Calculated properties

With PET-OMat-S (machine-learned potential), we obtain for Mg8S3Se3Te2 (P3m1, trigonal) (remark: without LO-TO splitting) a highest Γ-point phonon frequency of 375 1/cm.
With PET-OMat-S (machine-learned potential), we obtain for Cr3Ru3P2 (Pm, monoclinic) (remark: without LO-TO splitting) a highest Γ-point phonon frequency of 426 1/cm.